DFT results

spinel AlV2O4 (Fd-3m) by r2SCAN => net moment 0.00 μB/atom
Cs2PtHg (Cmcm) by r2SCAN => net moment 0.00 μB/atom
Sr2CuNiCoFeN4 (Pccm) by r2SCAN => net moment 0.00 μB/atom
YbS2 (Pa-3) by r2SCAN => net moment 0.00 μB/atom
Fe5In3O12 (P63/mmc) by r2SCAN+U => net moment 0.00 μB/atom
MnCoGe2 (P21) by r2SCAN => net moment 0.00 μB/atom
Ni3AlSn (R-3m) by r2SCAN => net moment 0.00 μB/atom
Cu5FeSc4Ga2O13 (P-6m2) by r2SCAN+U => net moment 0.00 μB/atom